{"compound": "PrP5O14", "space_group": "P21/c", "method": "HSE06", "remark": "4f levels left out", "theoretical band gap Eg [eV]": 7.53}
{"compound": "NbSb3O8", "space_group": "Pc", "method": "HSE06", "theoretical smallest direct gap [eV]": 3.48, "theoretical Eg (with SOC) [eV]": 3.13, "theoretical minimum direct band gap with spin-orbit coupling [eV]": 3.48}